DFT results

LAK run on B2 CoAl (Pm-3m) finished: density of electronic states g(E) within roughly 0.2 eV on either side of the Fermi level = 0.342 states/eV per atom, ⟨vF⟩ = 3.340 10⁵ m/s
optB88-vdW run on GaAuSSe (R3m), in the unit cell of InGaSSe finished: density of electronic states g(E) within roughly 0.2 eV on either side of the Fermi level = 0.683 states/eV per atom, ⟨vF⟩ = 3.972 10⁵ m/s
LDA run on PbRuFe₂ (Fm-3m), in the unit cell of Fe₂RuGa finished: density of electronic states g(E) within roughly 0.2 eV on either side of the Fermi level = 1.269 states/eV per atom, ⟨vF⟩ = 2.133 10⁵ m/s, spin polarization near the Fermi level = -16.75 %, maximum atom-resolved spin moment = 1.412 μ_B
PBEsol run on NiPd₂Ge₂Si (P-4m2), -3.6% equibiaxial strain in (001) finished: density of electronic states g(E) within roughly 0.2 eV on either side of the Fermi level = 0.275 states/eV per atom, ΔE vs. the undeformed cell = 30.32 meV atom⁻¹, mean biaxial stress (tension positive) = -9.506 GPa
r2SCAN run on BC2As (Pmm2), +2% biaxial strain in the (100) plane, other dimensions held finished: density of electronic states g(E) within roughly 0.2 eV on either side of the Fermi level = 0.015 states/eV per atom
r2SCAN+rVV10 run on SbNiS3 (C2/m), at 3 GPa finished: density of electronic states g(E) within roughly 0.2 eV on either side of the Fermi level = 0.401 states/eV per atom
PBE run on SnSTe, sheet finished: density of electronic states g(E) within roughly 0.2 eV on either side of the Fermi level = 0.350 states/eV per atom, average in-plane Young's modulus Y2D = 20.70 N/m
r2SCAN run on IrTaO₄ (Cmmm) finished: density of electronic states g(E) within roughly 0.2 eV on either side of the Fermi level = 0.153 states/eV per atom, Voigt–Reuss–Hill shear modulus = 59.61 GPa, polycrystalline Young's modulus (Hill) = 166.7 GPa, Voigt-Reuss-Hill Poisson ratio ν_VRH = 0.398, polycrystalline longitudinal sound velocity = 5.731 km s⁻¹, isotropic aggregate VS = 2.358 km s⁻¹